Calculations on a Si atom (in C3H9Si; bonded to 3 C, and to Si of the surface) of reacted SiMe3(OH) (split into C3H9Si (on Si) and OH (on Si)) on bare Si(100), with buckled dimers (p(2×2)) (coverage 0.85 per nm²) with r²SCAN+rVV10 (remark: other products may be lower) yield a shortest Si–C bond of 1.87 Å, a maximum bond distance r_max(Si–C) of 1.88 Å, a Si–Si(surface) bond distance of 2.35 Å and a height z (z = 0 at the top heavy atom of the adsorbate-free surface) of 2.0 Å. With r²SCAN+rVV10, we obtain for a Si atom (in C3H9Si; bonded to 3 C, and to O of the surface) of the adsorbed product of the step SiMe3(NMe2) → SiMe3* + NMe2* on bare rutile TiO2(110) (coverage 0.87 per nm²) (remark: the product may have lower forms) a shortest Si–C bond of 1.86 Å, a maximum bond distance r_max(Si–C) of 1.87 Å, a Si(adsorbate)-O(surface) bond distance of 1.69 Å and a height z (z = 0 at the top heavy atom of the adsorbate-free surface) of 1.7 Å.